| Compound | System | Functional | Remark | log10 of the relative uptake rate on Ru(0001) versus SiOCH at 250 °C | log10 of the relative uptake rate on Ru(0001) versus SiOCH at 350 °C |
|---|---|---|---|---|---|
| adsorbate-free Ru(0001) against model SiOCH (methylated a-SiO2, 2.8 Si-bound CH3 and 1.4 OH per square nanometre) | initial uptake of RuO4 after the inhibitor 1,3-dimethylimidazol-2-ylidene (100 Pa; a full layer wherever it stays), precursor pressure at the surface 10 Pa | transition-state theory on optB88-vdW//r²SCAN+rVV10 (no better than guessing on published processes) | r2SCAN+rVV10 missed its lab check on sticking probabilities; first steps on ideal surfaces, not a film's selectivity; one patch of a glass that a learned potential made; the slab may have a lower form; this approach missed its lab check on selectivity; uptake on Ru(0001) may be too high; uptake on SiOCH may be too low | 10.5 | 9.5 |